| Crystal | Symmetry | Theory | Result | measured |
|---|---|---|---|---|
| Ti2N2BrF | P4/nmm | r2SCAN+rVV10 | calculated least direct gap 0.89 eV | - |
| GaRbCs2OS2 | P2_1/c, No. 14 | DFT-r2SCAN | calculated least direct gap 3.31 eV | - |
| SnCa4Te5 | P-3m1, No. 164 | DFT-r2SCAN | calculated least direct gap 1.66 eV; calculated band gap with spin-orbit coupling 1.29 eV | - |
| Ce3La7Ca3N13 | R3, No. 146 | DFT-HSE06 | calculated least direct gap 1.78 eV | - |
| M-type TaLuO4 | C2/c, No. 15 | DFT-HSE06 | calculated least direct gap 5.91 eV; density 9.78 g/cm³; energy above competing phases 8 meV/atom | TaLuO4 (phase not stated): density 9.75 g/cm³ |
| CuAu-ordered GaAlN2 | P-4m2 | DFT-HSE06 | calculated least direct gap 4.18 eV; calculated band gap with spin-orbit coupling 4.17 eV; density 4.76 g/cm³; energy above competing phases 19 meV/atom | - |
| MoB3As5 | P63mc | DFT-r2SCAN | calculated least direct gap 0.51 eV | - |
| SrBr2·6H2O | P321, No. 150 | r2SCAN+rVV10 | calculated least direct gap 4.64 eV | - |
| BaTeF6 | P2_12_12_1, No. 19 | DFT-HSE06 | calculated least direct gap 6.23 eV | - |
| Ta2TeO8 | P21/c | DFT-HSE06 | calculated least direct gap 3.32 eV; calculated band gap with spin-orbit coupling 3.33 eV; density 7.86 g/cm³; energy above competing phases 7 meV/atom | - |
| BiAsO4 | I4_1/amd, No. 141 | DFT-HSE06 | calculated least direct gap 4.92 eV | - |
| LuBiO3 | R-3 | DFT-HSE06 | calculated least direct gap 3.91 eV; calculated band gap with spin-orbit coupling 3.67 eV; density 9.52 g/cm³; energy above competing phases 77 meV/atom | - |